Q: What does PBEsol give for the (100) face of tetragonal TiNb3C2N2 (No. 139) (8.8 Å thick film)?
A: The electron work function is 3.46 eV.

Task: estimate the optPBE-vdW result for the (10-10) surface of Hf2Co3Ge (P63/mmc) (12.9 Å film).
Answer: electron work function 4.24 eV

Q: What does r2SCAN give for a (110) film of ThSe (about 10 Å thick, with La for the outermost Th)?
A: The electron work function is 1.71 eV.

Q: What does PBEsol give for the (10-10) face of hexagonal La3AuGa3Ge2 (No. 189) (6.3 Å thick film)?
A: The electron work function is 2.66 eV.

Q: What does r2SCAN give for the (001) face of monoclinic TaW2 (No. 12) (6.1 Å thick film)?
A: The electron work function is 3.91 eV.

Task: estimate the HISS result for the (001) face of monoclinic Y3Cu4Si2 (No. 12) (15.3 Å thick film) (remark: doubtful: the cells may differ in a second way, such as a distortion that only some of them made, so their differences needn't come from the stated change).
Answer: electron work function 2.97 eV

Task: estimate the r2SCAN result for the (001) face of tetragonal ZrMnGe (No. 139) (13.5 Å thick film).
Answer: electron work function 3.22 eV

Q: What does r2SCAN give for the (001) face of orthorhombic Pd6Au3In2Sb (No. 71) (19.3 Å thick film)?
A: The electron work function is 4.78 eV.

Task: estimate the HSE06 result for the (110) face of tetragonal ruthenium monoboride (No. 109) (7.0 Å thick film).
Answer: electron work function 4.27 eV

Q: What does r2SCAN give for the (110) face of tetragonal Ba2LaAu (No. 99) (8.3 Å thick film)?
A: The electron work function is 2.29 eV.

Task: estimate the HSE12s result for the (001) face of cubic MnGa12 (No. 204) (11.2 Å thick film) (remark: doubtful).
Answer: electron work function 4.15 eV

Q: What does r2SCAN+SOC give for the (11-20) surface of Pt2Te (P63/mmc) (7.8 Å film)?
A: The electron work function is 4.98 eV.

Q: What does optPBE-vdW give for cadmium substituting for titanium (Cd_{Ti}) in a sheet of TiZrTaSe6 (sublattice concentration 1/4)?
A: The electron work function is 5.26 eV.

Task: estimate the LDA result for the (10-10) surface of Mg2Tl (P-62m) (21.1 Å film).
Answer: electron work function 3.99 eV

Task: estimate the HSE06 result for the (100) face of orthorhombic La3B4 (No. 71) (7.9 Å thick film).
Answer: electron work function 2.45 eV

Task: estimate the r2SCAN+SOC result for the (11-20) surface of BaSrPt2Ga2 (P-3m1) (6.5 Å film).
Answer: electron work function 2.96 eV

Q: What does r2SCAN give for the (11-20) face of rhombohedral InAu2Sb (No. 166) (10.4 Å thick film)?
A: The electron work function is 4.54 eV.

Q: What does PBEsol give for the (101) face of tetragonal Nb5Ir4Rh (No. 123) (8.4 Å thick film)?
A: The electron work function is 4.32 eV.

Task: estimate the PBEsol result for the (100) face of orthorhombic MnFe3Co (No. 44) (4.8 Å thick film) (remark: doubtful: the cells may differ in a second way, such as a distortion that only some of them made, so their differences needn't come from the stated change).
Answer: electron work function 4.12 eV

Q: What does LDA give for the (010) surface of CrMoAs2 (Pmc21) (6.2 Å film)?
A: The electron work function is 3.79 eV.

Task: estimate the HSE06 result for the (11-20) face of rhombohedral TiCrC (No. 160) (8.9 Å thick film).
Answer: electron work function 3.24 eV

Task: estimate the HISS result for a (110)-cut slab of Y4PtIn3 (thickness: approx. 10 Å, indexing: ordered cell, substitution: La for outermost Y) (remark: doubtful: this k-mesh is coarse for a metal).
Answer: electron work function 2.84 eV

Q: What does PBEsol give for the (110) face of rhombohedral Pd2Ni2Zn3 (No. 166) (10.5 Å thick film)?
A: The electron work function is 4.28 eV.

Q: What does LDA give for the (110) face of tetragonal Ta2Mo (No. 139) (4.5 Å thick film)?
A: The electron work function is 4.39 eV.

Task: estimate the SG4 result for a (0001)-cut slab of Cu2Sn3 (thickness ~8 Å, Ag replacing the outermost Cu atoms).
Answer: electron work function 3.73 eV

Q: What does PBEsol give for the (11-20) face of trigonal IrAg2CuAl4 (No. 156) (8.4 Å thick film) (remark: doubtful: the cells may differ in a second way, such as a distortion that only some of them made, so their differences needn't come from the stated change)?
A: The electron work function is 4.55 eV.

Task: estimate the r2SCAN+SOC result for the (10-10) surface of TiPd2In (P63/mmc) (11.4 Å film).
Answer: electron work function 4.47 eV

Q: What does r2SCAN+rVV10 give for the (11-20) face of trigonal MgLaNi2P2 (No. 164) (7.9 Å thick film)?
A: The electron work function is 3.70 eV.

Task: estimate the PBEsol result for the (001) face of orthorhombic trimanganese silicide (No. 59) (4.2 Å thick film) (remark: doubtful: the cells may differ in a second way, such as a distortion that only some of them made, so their differences needn't come from the stated change).
Answer: electron work function 4.73 eV

Q: What does LDA give for a (110) film of SrCa4Mg (about 8 Å thick (on the ordered crystal's own axes))?
A: The electron work function is 2.92 eV.

Task: estimate the HSE06 result for the (101) surface of Fe4Rh5Cu (P4/mmm) (8.8 Å film).
Answer: electron work function 3.85 eV

Q: What does HSE06 give for a (11-20)-cut slab of Co3Cu (thickness ≈ 7 Å, indexed as {110} in the underlying cubic cell, Ag substituted for the outermost Cu)?
A: The electron work function is 4.33 eV.